Q: What does r²SCAN give for an O atom (neighbours Ga at 1.81 Å (which has 5 O), Zn at 1.92 Å (4 O), Zn at 1.93 Å (4 O); 3.36 Å from the defect) at an O vacancy (charge 0; the missing O was bonded to 2 In and 1 Ga; nearest metals Ga at 1.2 Å, In at 1.8 Å, In at 2.6 Å, Ga at 3.3 Å and Zn at 3.6 Å) in a-InGaZnO₄ at a low density of 5.53 g/cm³ (remark: such values missed their lab check; a learned potential made the glass; the sign means little, as η is near 1)?
A: The ¹⁷O C_Q is 3.57 MHz and the quadrupole asymmetry parameter η is 0.97.